PET-MAD-S 1.6 (machine-learned potential) predicts that Si6GeCSn4 (space group C2) (+1.2% biaxial strain in the (001) plane) has a strain energy per atom of 2.392 meV per atom and an average in-plane stress (tensile positive) of 1.384 GPa. vdW-DF3-opt1 predicts that TlYTe2 (space group R3m) (remark: without LO-TO splitting) has a maximum zone-center phonon frequency (no LO-TO splitting) of 176 cm-1. HSE06 gives Mo2RuIr5Al4 (space group I4/mmm) (-1.6% uniaxial strain parallel to [100]) a calculated band-gap energy of 0.00 eV. SevenNet-0 (machine-learned potential) gives CdMoN2 (space group P63/mmc) an average volume per atom of 11.0 Å³ per atom. PBE0 predicts that copper gallium diselenide (space group I-42d) (in the unit cell of CuInSe2) has a calculated lowest direct band-gap energy E_dir of 1.611 eV. Measurements on unstrained CuGaSe2 (chalcopyrite, I-42d) find a band gap of 1.65 eV (298 K). HLE16 gives Na2In2SiGe3O12 (space group P1) an electron effective mass of 0.47 m₀. GW (G0W0 from r²SCAN) predicts that scheelite-type barium tungstate (space group I41/a) has a calculated lowest direct band-gap energy E_dir of 7.290 eV. PBEsol predicts that Mn5Pt (space group Cmmm) (remark: doubtful) has a density of 11.06 g/cm^3, an average nearest-neighbour interatomic distance of 2.519 Å, an a of 3.621 Å, a cell parameter along the b axis of 10.90 Å, a unit-cell edge length c of 3.572 Å and a mean first-shell distance at the Mn site of 2.675 Å.